{"compound": "B19 TiPt", "system": "(100) slab, 9.1 Å thin film", "method": "r²SCAN", "remark": "doubtful: it includes the strain energy of another functional's geometry", "surface energy [J/m^2]": 1.98}
{"compound": "FeB-type lanthanum monosilicide", "space_group": "Pnma, #62", "system": "(010) slab, 4.0 Å thin film", "method": "PBE+D3(BJ)", "remark": "doubtful: it includes the strain energy of another functional's geometry", "surface energy [J/m^2]": 1.16}
{"compound": "ordered Ga0.2Al0.8As", "space_group": "Cm, #8", "system": "(010) slab, 4.0 Å thin film", "method": "GGA-PBEsol", "surface energy [J/m^2]": 0.65}
{"compound": "TiPtSi", "space_group": "Pnma, #62", "system": "(010) slab, 9.4 Å thin film", "method": "PET-OMat-S (machine-learned potential)", "surface energy [J/m^2]": 2.12}
{"compound": "Ga2AlAs3", "space_group": "P3m1, #156", "system": "(11-20) slab, 10.0 Å thin film", "method": "r2SCAN+rVV10", "remark": "doubtful: it includes the strain energy of another functional's geometry", "surface energy [J/m^2]": 0.90}
{"compound": "ordered CdS0.2Te0.8", "space_group": "R3m, #160", "system": "(11-20) slab, 6.9 Å thin film", "method": "GGA-PBE", "surface energy [J/m^2]": 0.21}
{"compound": "rutile-type rhodium dioxide", "system": "(001) slab, 6.2 Å thin film", "method": "SevenNet-l3i5 (machine-learned potential)", "surface energy [J/m^2]": 1.58}
{"compound": "beta-MoSi2", "space_group": "P6222", "system": "(0001) surface, 6.6 Å film", "method": "r²SCAN", "remark": "doubtful: it includes the strain energy of another functional's geometry", "surface energy [J/m^2]": 2.15}